{"formula": "Ba2SrAl2As4", "sg": "C2/m", "xc": "r²SCAN", "transverse speed of sound in a polycrystal [km/s]": 2.268, "elastic Debye temperature [K]": 245.8}